Q: What does ωB97M-V//ωB97X-D3(BJ) give for the gas-phase dissociative electron attachment e⁻ + Ru(CO)3(PMe3) → Ru(CO)2(PMe3)⁻ + CO (remark: not checked against measurements)?
A: The thermochemical threshold energy at 0 K is 0.86 eV.